Relaxed structures from a DFT study of AlH3(N(CH3)3) adsorbed on Al/Sc-terminated Al3Sc(111) precovered with 5.2 I per nm²

They can include metastable forms and reference structures, such as a clean host or a free molecule. Learned potentials proposed many of the starting structures, and made any amorphous part.

A slab (Al49C3H12I6NSc16), relaxed in rev-vdW-DF2 with the first 32 atoms held:
87
Lattice="11.5808 0 0 -5.7904 10.0292 0 0 0 27.5" pbc="T T F"
Sc 0 0 6
Al 2.895 0 6
Sc 5.79 0 6
Al 8.686 0 6
Al -1.448 2.507 6
Al 1.448 2.507 6
Al 4.343 2.507 6
Al 7.238 2.507 6
Sc -2.895 5.015 6
Al 0 5.015 6
Sc 2.895 5.015 6
Al 5.79 5.015 6
Al -4.343 7.522 6
Al -1.448 7.522 6
Al 1.448 7.522 6
Al 4.343 7.522 6
Al 1.448 0.836 8.364
Al 4.343 0.836 8.364
Al 7.238 0.836 8.364
Al 10.133 0.836 8.364
Sc 0 3.343 8.364
Al 2.895 3.343 8.364
Sc 5.79 3.343 8.364
Al 8.686 3.343 8.364
Al -1.448 5.85 8.364
Al 1.448 5.85 8.364
Al 4.343 5.85 8.364
Al 7.238 5.85 8.364
Sc -2.895 8.358 8.364
Al 0 8.358 8.364
Sc 2.895 8.358 8.364
Al 5.79 8.358 8.364
Al 5.791 1.672 10.747
Al -1.464 4.185 10.678
Al 1.466 4.184 10.695
Al 4.37 4.173 10.732
Al 7.212 4.177 10.712
Al -2.898 6.692 10.683
Al 2.897 6.687 10.707
Al -4.365 9.193 10.726
Al 4.338 9.198 10.732
Al -0.01 1.693 10.812
Sc 2.895 1.665 10.764
Sc 8.677 1.676 10.796
Sc 0.004 6.681 10.845
Sc 5.784 6.697 10.792
Al -1.441 9.203 10.783
Al 1.434 9.206 10.781
Al 4.411 2.573 13.047
Sc 8.675 5.022 13.024
Al 1.446 2.546 13.1
Al -1.48 2.588 13.149
Al -0.01 4.877 13.112
Sc 2.933 4.993 13.111
Al 5.847 4.99 13.149
Al -4.283 7.512 13.143
Al -1.571 7.547 13.109
Al 4.248 7.528 13.118
Al -2.96 9.963 13.091
Al 2.9 9.954 13.091
Al 7.201 2.63 13.175
Al 1.522 7.547 13.2
Sc 5.766 10.019 13.178
Sc 5.765 0.061 13.288
H 0.345 5.088 14.91
H 1.057 7.381 14.906
H -1.23 7.746 14.891
I -0.047 1.864 15.55
Al -0.344 6.478 15.517
I 5.799 8.107 15.539
I 3.829 0.548 15.604
I 7.575 0.89 15.588
I 3.667 4.622 15.81
I -2.719 5.152 16.007
H 2.277 6.913 17.022
H 1.382 8.463 17.104
N 0.203 6.731 17.477
H 1.145 4.83 17.585
C 1.497 7.471 17.558
H -0.963 8.49 17.72
H -0.576 4.848 18.087
C 0.373 5.397 18.123
H -1.789 6.973 18.184
C -0.835 7.513 18.206
H 1.783 7.58 18.617
H 0.684 5.539 19.171
H -0.513 7.661 19.25

A slab (Al49C3H12I6NSc16), relaxed in rev-vdW-DF2 with the first 32 atoms held:
87
Lattice="11.5808 0 0 -5.7904 10.0292 0 0 0 27.5" pbc="T T F"
Sc 0 0 6
Al 2.895 0 6
Sc 5.79 0 6
Al 8.686 0 6
Al -1.448 2.507 6
Al 1.448 2.507 6
Al 4.343 2.507 6
Al 7.238 2.507 6
Sc -2.895 5.015 6
Al 0 5.015 6
Sc 2.895 5.015 6
Al 5.79 5.015 6
Al -4.343 7.522 6
Al -1.448 7.522 6
Al 1.448 7.522 6
Al 4.343 7.522 6
Al 1.448 0.836 8.364
Al 4.343 0.836 8.364
Al 7.238 0.836 8.364
Al 10.133 0.836 8.364
Sc 0 3.343 8.364
Al 2.895 3.343 8.364
Sc 5.79 3.343 8.364
Al 8.686 3.343 8.364
Al -1.448 5.85 8.364
Al 1.448 5.85 8.364
Al 4.343 5.85 8.364
Al 7.238 5.85 8.364
Sc -2.895 8.358 8.364
Al 0 8.358 8.364
Sc 2.895 8.358 8.364
Al 5.79 8.358 8.364
Al 0.008 1.668 10.706
Al 5.799 1.683 10.723
Al -1.459 4.187 10.726
Al 4.319 4.199 10.734
Al 7.259 4.181 10.732
Al 2.897 6.692 10.75
Sc 5.782 6.681 10.747
Al -4.348 9.188 10.698
Al -1.453 9.192 10.706
Al 1.438 9.216 10.723
Al 4.333 9.192 10.713
Sc 2.908 1.658 10.764
Sc 8.697 1.673 10.804
Al 1.445 4.174 10.802
Al -2.893 6.707 10.808
Sc 0 6.69 10.843
Sc 0.009 0.006 13.12
Sc 5.732 0.038 13.133
Al -1.35 2.52 13.12
Al 1.414 2.478 13.085
Al 7.167 2.508 13.139
Al 4.389 2.591 13.078
Al -0.022 4.918 13.142
Al 5.823 4.95 13.075
Al -4.365 7.575 13.084
Al 1.525 7.602 13.106
Al 4.323 7.608 13.057
Al -2.94 9.935 13.089
Al 8.672 -0.001 13.217
Sc -2.892 5.018 13.205
Al -1.488 7.628 13.186
Sc 2.901 5.023 13.258
H 1.718 7.437 14.993
H 0.085 9.494 15.06
H 3.002 9.87 15.21
Al 1.605 9.038 15.414
I 4.734 5.849 15.541
I 4.146 1.57 15.615
I 8.554 3.087 15.559
I -2.591 6.805 15.626
I 1.086 4.559 15.675
I 0.238 0.052 15.916
H 0.091 7.361 17.393
N 1.493 8.953 17.43
H 2.489 7.082 17.539
H -0.629 9 17.458
H 6.62 0.937 17.587
H 3.565 8.515 17.596
H 8.395 0.708 17.7
C 0.186 8.365 17.83
C 2.605 8.1 17.934
C 7.418 0.296 17.988
H 0.13 8.294 18.929
H 2.58 8.074 19.036
H 7.343 0.258 19.087

A slab (Al49C3H12I6NSc16), relaxed in rev-vdW-DF2 with the first 32 atoms held:
87
Lattice="11.5808 0 0 -5.7904 10.0292 0 0 0 27.5" pbc="T T F"
Sc 0 0 6
Al 2.895 0 6
Sc 5.79 0 6
Al 8.686 0 6
Al -1.448 2.507 6
Al 1.448 2.507 6
Al 4.343 2.507 6
Al 7.238 2.507 6
Sc -2.895 5.015 6
Al 0 5.015 6
Sc 2.895 5.015 6
Al 5.79 5.015 6
Al -4.343 7.522 6
Al -1.448 7.522 6
Al 1.448 7.522 6
Al 4.343 7.522 6
Al 1.448 0.836 8.364
Al 4.343 0.836 8.364
Al 7.238 0.836 8.364
Al 10.133 0.836 8.364
Sc 0 3.343 8.364
Al 2.895 3.343 8.364
Sc 5.79 3.343 8.364
Al 8.686 3.343 8.364
Al -1.448 5.85 8.364
Al 1.448 5.85 8.364
Al 4.343 5.85 8.364
Al 7.238 5.85 8.364
Sc -2.895 8.358 8.364
Al 0 8.358 8.364
Sc 2.895 8.358 8.364
Al 5.79 8.358 8.364
Al -0.026 1.637 10.718
Sc 2.864 1.677 10.742
Al 4.339 4.149 10.72
Al 1.45 4.198 10.686
Al 7.25 4.19 10.697
Al -2.916 6.677 10.72
Al 2.871 6.698 10.718
Al -4.358 9.193 10.724
Al 1.429 9.194 10.739
Al 5.765 1.678 10.794
Sc 8.659 1.676 10.751
Al -1.44 4.172 10.799
Sc -0.021 6.7 10.783
Sc 5.774 6.678 10.828
Al -1.448 9.209 10.767
Al 4.328 9.187 10.795
Al 1.37 2.559 13.033
Al -1.406 2.473 13.094
Al 4.314 2.516 13.141
Al 7.18 2.566 13.077
Al 5.769 4.893 13.107
Sc 2.902 5 13.087
Al -1.542 7.536 13.119
Al 1.534 7.518 13.118
Al -4.277 7.58 13.101
Al -2.873 10.018 13.101
Al 2.884 9.983 13.082
Sc 0.011 0.003 13.215
Al 0.047 5.017 13.159
Sc 8.676 5.008 13.159
Al 4.263 7.515 13.174
Sc 0.004 10.025 13.267
H 3.964 5.63 14.687
H 2.076 4.259 14.766
I 1.741 1.038 15.568
I 7.138 1.417 15.57
I -1.265 4.062 15.574
Al 3.566 4.205 15.609
I 7.046 5.88 15.56
I -0.72 8.272 15.637
I 4.487 8.872 15.659
H 4.501 3.155 16.353
H 1.036 5.767 16.545
H 2.377 6.942 16.465
C 1.901 6.17 17.083
N 2.867 5.075 17.346
H 4.501 6.413 17.536
H 1.332 3.632 17.59
H 1.566 6.617 18.035
C 2.202 4.013 18.142
C 4.03 5.6 18.105
H 2.909 3.191 18.316
H 4.759 4.793 18.259
H 1.867 4.426 19.108
H 3.694 5.988 19.082

A slab (Al49C3H12I6NSc16), relaxed in rev-vdW-DF2 with the first 32 atoms held:
87
Lattice="11.5808 0 0 -5.7904 10.0292 0 0 0 27.5" pbc="T T F"
Sc 0 0 6
Al 2.895 0 6
Sc 5.79 0 6
Al 8.686 0 6
Al -1.448 2.507 6
Al 1.448 2.507 6
Al 4.343 2.507 6
Al 7.238 2.507 6
Sc -2.895 5.015 6
Al 0 5.015 6
Sc 2.895 5.015 6
Al 5.79 5.015 6
Al -4.343 7.522 6
Al -1.448 7.522 6
Al 1.448 7.522 6
Al 4.343 7.522 6
Al 1.448 0.836 8.364
Al 4.343 0.836 8.364
Al 7.238 0.836 8.364
Al 10.133 0.836 8.364
Sc 0 3.343 8.364
Al 2.895 3.343 8.364
Sc 5.79 3.343 8.364
Al 8.686 3.343 8.364
Al -1.448 5.85 8.364
Al 1.448 5.85 8.364
Al 4.343 5.85 8.364
Al 7.238 5.85 8.364
Sc -2.895 8.358 8.364
Al 0 8.358 8.364
Sc 2.895 8.358 8.364
Al 5.79 8.358 8.364
Al 5.786 1.663 10.748
Al -1.471 4.201 10.689
Al 4.306 4.175 10.735
Al 7.2 4.158 10.728
Al -2.91 6.705 10.732
Al 2.894 6.676 10.723
Sc 5.763 6.663 10.737
Al -1.453 9.172 10.711
Al 0.025 1.652 10.773
Sc 2.905 1.659 10.761
Sc 8.675 1.695 10.773
Al 1.427 4.186 10.795
Sc 0.003 6.696 10.81
Al -4.355 9.161 10.766
Al 1.425 9.209 10.762
Al 4.361 9.226 10.785
Al -1.37 2.607 12.979
Al -2.851 9.865 12.959
Al 8.647 0.018 13.149
Al 1.452 2.534 13.105
Al 4.355 2.575 13.122
Al 5.767 4.959 13.07
Sc 8.631 4.987 13.069
Al 7.234 7.49 13.117
Al 1.559 7.595 13.087
Al 4.32 7.598 13.093
Al 7.124 2.466 13.207
Al -0.105 5.012 13.19
Sc 2.873 5.042 13.209
Al -1.597 7.465 13.181
Sc -0.062 10.01 13.209
Sc 0.109 0.043 13.37
H 1.064 1.474 14.49
H -4.672 9.291 14.972
I 4.567 6.01 15.542
I 9.753 0.396 15.649
I 1.072 4.518 15.617
I 0.508 8.357 15.601
I 8.073 3.892 15.666
I 4.036 1.411 15.911
Al 1.5 0.466 16.104
H -3.939 7.368 16.156
H -2.323 8.051 16.517
C -3.299 7.784 16.946
H 0.832 1.489 17.118
H 5.671 8.256 17.229
N -3.939 8.992 17.524
H -3.156 7.018 17.727
C 6.3 8.625 18.05
H -2.09 9.675 18.307
H 5.83 9.508 18.501
C -3.116 9.499 18.651
H 6.403 7.83 18.809
H 2.247 0.413 19.017
H -3.106 8.756 19.465

A slab (Al49C3H12I6NSc16), relaxed in rev-vdW-DF2 with the first 32 atoms held:
87
Lattice="11.5808 0 0 -5.7904 10.0292 0 0 0 27.5" pbc="T T F"
Sc 0 0 6
Al 2.895 0 6
Sc 5.79 0 6
Al 8.686 0 6
Al -1.448 2.507 6
Al 1.448 2.507 6
Al 4.343 2.507 6
Al 7.238 2.507 6
Sc -2.895 5.015 6
Al 0 5.015 6
Sc 2.895 5.015 6
Al 5.79 5.015 6
Al -4.343 7.522 6
Al -1.448 7.522 6
Al 1.448 7.522 6
Al 4.343 7.522 6
Al 1.448 0.836 8.364
Al 4.343 0.836 8.364
Al 7.238 0.836 8.364
Al 10.133 0.836 8.364
Sc 0 3.343 8.364
Al 2.895 3.343 8.364
Sc 5.79 3.343 8.364
Al 8.686 3.343 8.364
Al -1.448 5.85 8.364
Al 1.448 5.85 8.364
Al 4.343 5.85 8.364
Al 7.238 5.85 8.364
Sc -2.895 8.358 8.364
Al 0 8.358 8.364
Sc 2.895 8.358 8.364
Al 5.79 8.358 8.364
Al -0.014 1.697 10.737
Al 5.8 1.697 10.73
Al 1.467 4.194 10.709
Al 4.321 4.195 10.71
Al -4.321 9.192 10.746
Al -1.471 9.19 10.74
Al 1.417 9.185 10.686
Al 4.371 9.187 10.686
Sc 8.682 1.645 10.776
Sc 2.897 1.689 10.758
Al -1.483 4.195 10.77
Al 7.265 4.193 10.772
Al -2.896 6.718 10.769
Sc -0.013 6.672 10.789
Al 2.895 6.726 10.823
Sc 5.8 6.671 10.782
Al 2.892 9.857 12.977
Sc 5.799 0.034 13.069
Sc 11.56 0.029 13.074
Al 1.397 2.525 13.09
Al 4.39 2.536 13.084
Al 0.012 4.904 13.095
Al 5.76 4.917 13.1
Al 2.882 0.011 13.186
Al -1.488 2.579 13.182
Al 7.264 2.577 13.179
Sc 2.888 5.015 13.158
Al 1.379 7.582 13.167
Al 4.402 7.576 13.172
Al -4.318 7.659 13.188
Al -1.482 7.662 13.191
Sc -2.902 5.082 13.259
I 2.891 3.066 15.484
I 2.873 6.888 15.53
I 6.7 1.074 15.585
I 10.693 1.109 15.594
I -1.027 5.644 15.581
I 6.784 5.579 15.596
H -2.946 8.205 16.474
H -2.001 9.734 16.506
H -3.792 9.791 16.511
C -2.912 9.236 16.867
N -2.908 9.225 18.349
H 4.304 1.647 18.353
H 1.576 1.71 18.388
H -4.179 7.517 18.486
H -1.727 7.452 18.479
H -0.809 8.997 18.463
H -5.015 9.108 18.473
C -1.712 8.496 18.837
C -4.138 8.561 18.843
Al 2.936 1.133 19.04
H -1.704 8.51 19.934
H -4.141 8.576 19.94
H 2.951 0.883 20.626

A slab (Al49C3H12I6NSc16), relaxed in rev-vdW-DF2 with the first 32 atoms held:
87
Lattice="11.5808 0 0 -5.7904 10.0292 0 0 0 30" pbc="T T F"
Sc 0 0 6
Al 2.895 0 6
Sc 5.79 0 6
Al 8.686 0 6
Al -1.448 2.507 6
Al 1.448 2.507 6
Al 4.343 2.507 6
Al 7.238 2.507 6
Sc -2.895 5.015 6
Al 0 5.015 6
Sc 2.895 5.015 6
Al 5.79 5.015 6
Al -4.343 7.522 6
Al -1.448 7.522 6
Al 1.448 7.522 6
Al 4.343 7.522 6
Al 1.448 0.836 8.364
Al 4.343 0.836 8.364
Al 7.238 0.836 8.364
Al 10.133 0.836 8.364
Sc 0 3.343 8.364
Al 2.895 3.343 8.364
Sc 5.79 3.343 8.364
Al 8.686 3.343 8.364
Al -1.448 5.85 8.364
Al 1.448 5.85 8.364
Al 4.343 5.85 8.364
Al 7.238 5.85 8.364
Sc -2.895 8.358 8.364
Al 0 8.358 8.364
Sc 2.895 8.358 8.364
Al 5.79 8.358 8.364
Sc 2.917 1.648 10.736
Al 0.029 1.694 10.727
Al 5.794 1.679 10.709
Al -1.455 4.182 10.714
Al 7.266 4.173 10.725
Al 2.887 6.676 10.749
Al -4.371 9.2 10.686
Al -1.455 9.183 10.698
Al 1.44 9.194 10.717
Sc 8.709 1.667 10.814
Al 1.447 4.15 10.814
Al 4.317 4.189 10.761
Al -2.894 6.705 10.813
Sc 0.007 6.678 10.781
Sc 5.791 6.677 10.79
Al 4.302 9.178 10.765
Sc 5.74 0.021 13.02
Sc 11.548 0.019 13.081
Al 7.159 2.486 13.144
Al -1.324 2.565 13.1
Al 4.33 2.559 13.114
Al -0.036 4.946 13.11
Al 5.804 4.906 13.086
Al -4.371 7.613 13.145
Al -1.426 7.592 13.123
Al 4.274 7.565 13.078
Al -2.976 9.97 13.121
Al 1.465 2.481 13.214
Sc 8.681 5.01 13.17
Al 1.455 7.651 13.181
Al 2.776 10.023 13.249
Sc 2.885 5.04 13.265
I 4.446 0.826 15.508
I -2.862 6.92 15.52
I 8.375 3.175 15.56
I 4.784 5.513 15.565
I 1.039 5.737 15.567
I 4.473 9.742 15.621
H 2.162 2.705 17.215
H -0.364 3.475 17.437
H -1.124 2.02 18.141
H 1.129 0.401 18.292
C -0.748 3.028 18.364
Al 1.875 1.812 18.525
H 1.254 4.74 18.729
H -1.569 3.651 18.759
N 0.354 2.932 19.351
H 2.966 1.872 19.71
C 0.871 4.288 19.654
H 0.068 4.922 20.067
H -0.501 1.281 20.351
H 1.691 4.208 20.379
C -0.135 2.288 20.59
H -0.953 2.881 21.035
H 0.693 2.209 21.307

A slab (Al49C3H12I6NSc16), relaxed in rev-vdW-DF2 with the first 32 atoms held:
87
Lattice="11.5808 0 0 -5.7904 10.0292 0 0 0 30" pbc="T T F"
Sc 0 0 6
Al 2.895 0 6
Sc 5.79 0 6
Al 8.686 0 6
Al -1.448 2.507 6
Al 1.448 2.507 6
Al 4.343 2.507 6
Al 7.238 2.507 6
Sc -2.895 5.015 6
Al 0 5.015 6
Sc 2.895 5.015 6
Al 5.79 5.015 6
Al -4.343 7.522 6
Al -1.448 7.522 6
Al 1.448 7.522 6
Al 4.343 7.522 6
Al 1.448 0.836 8.364
Al 4.343 0.836 8.364
Al 7.238 0.836 8.364
Al 10.133 0.836 8.364
Sc 0 3.343 8.364
Al 2.895 3.343 8.364
Sc 5.79 3.343 8.364
Al 8.686 3.343 8.364
Al -1.448 5.85 8.364
Al 1.448 5.85 8.364
Al 4.343 5.85 8.364
Al 7.238 5.85 8.364
Sc -2.895 8.358 8.364
Al 0 8.358 8.364
Sc 2.895 8.358 8.364
Al 5.79 8.358 8.364
Al -0.012 1.701 10.741
Al 5.8 1.699 10.733
Al 1.469 4.193 10.708
Al 4.324 4.194 10.712
Al -4.322 9.195 10.745
Al -1.471 9.191 10.743
Al 1.419 9.187 10.686
Al 4.372 9.187 10.685
Sc 8.683 1.647 10.779
Sc 2.898 1.684 10.772
Al -1.48 4.196 10.77
Al 7.265 4.192 10.771
Al -2.895 6.717 10.773
Sc -0.012 6.673 10.792
Al 2.897 6.726 10.824
Sc 5.802 6.671 10.783
Al 2.895 9.858 12.973
Sc 5.801 0.034 13.07
Sc 11.561 0.03 13.076
Al 1.4 2.524 13.097
Al 4.395 2.534 13.092
Al 0.016 4.899 13.097
Al 5.762 4.917 13.106
Al 2.884 0.006 13.224
Al -1.49 2.579 13.192
Al 7.265 2.583 13.187
Sc 2.892 5.009 13.163
Al 1.384 7.581 13.163
Al 4.399 7.576 13.162
Al -4.321 7.658 13.199
Al -1.477 7.664 13.2
Sc -2.9 5.081 13.252
I 2.895 3.062 15.528
I 2.859 6.889 15.519
I 6.713 1.049 15.595
I 10.702 1.109 15.593
I -1.039 5.698 15.559
I 6.808 5.726 15.569
H -1.253 8.359 17.703
H 4.07 0.727 17.765
H 2.472 0.389 18.521
H -2.859 8.046 18.45
C 3.534 0.586 18.721
C -1.799 8.244 18.657
H 0.321 9.862 18.841
H -1.382 7.398 19.22
H 3.62 1.497 19.328
N -1.682 9.475 19.47
C -0.257 9.738 19.775
H 5.61 0.623 20.377
H 0.15 8.898 20.35
H -4.191 8.961 20.647
Al -2.723 9.226 21.258
H -1.931 7.957 21.842
H 3.34 0.635 21.919

A slab (Al48I6Sc16), relaxed in rev-vdW-DF2 with the first 32 atoms held:
70
Lattice="11.5808 0 0 -5.7904 10.0292 0 0 0 27.5" pbc="T T F"
Sc 0 0 6
Al 2.895 0 6
Sc 5.79 0 6
Al 8.686 0 6
Al -1.448 2.507 6
Al 1.448 2.507 6
Al 4.343 2.507 6
Al 7.238 2.507 6
Sc -2.895 5.015 6
Al 0 5.015 6
Sc 2.895 5.015 6
Al 5.79 5.015 6
Al -4.343 7.522 6
Al -1.448 7.522 6
Al 1.448 7.522 6
Al 4.343 7.522 6
Al 1.448 0.836 8.364
Al 4.343 0.836 8.364
Al 7.238 0.836 8.364
Al 10.133 0.836 8.364
Sc 0 3.343 8.364
Al 2.895 3.343 8.364
Sc 5.79 3.343 8.364
Al 8.686 3.343 8.364
Al -1.448 5.85 8.364
Al 1.448 5.85 8.364
Al 4.343 5.85 8.364
Al 7.238 5.85 8.364
Sc -2.895 8.358 8.364
Al 0 8.358 8.364
Sc 2.895 8.358 8.364
Al 5.79 8.358 8.364
Al 0.014 1.662 10.716
Al 1.424 4.178 10.697
Al 4.352 4.182 10.683
Al 7.25 4.201 10.723
Sc 0.014 6.706 10.749
Al 2.903 6.701 10.669
Al -4.352 9.211 10.727
Al -1.44 9.201 10.725
Al 1.431 9.213 10.714
Sc 2.891 1.676 10.801
Al 5.783 1.697 10.816
Sc 8.692 1.684 10.805
Al -1.435 4.191 10.806
Al -2.893 6.674 10.751
Sc 5.795 6.695 10.784
Al 4.325 9.186 10.815
Sc 2.889 5.033 12.946
Al -1.339 2.538 13.114
Al 7.164 2.572 13.093
Al 0.062 5.025 13.129
Al -1.505 7.507 13.109
Al 1.537 7.505 13.13
Al -4.297 7.585 13.111
Al -2.879 9.941 13.106
Al 2.837 9.986 13.108
Sc 0.011 0.013 13.176
Al 1.428 2.629 13.189
Al 4.287 2.61 13.191
Al 5.709 4.96 13.156
Sc 8.674 5.011 13.245
Al 4.28 7.457 13.17
Sc -0.017 10.011 13.181
I 1.702 0.952 15.54
I -0.045 8.02 15.536
I 4.108 9.282 15.543
I 5.736 1.81 15.555
I -1.945 3.43 15.619
I 7.073 6.21 15.56
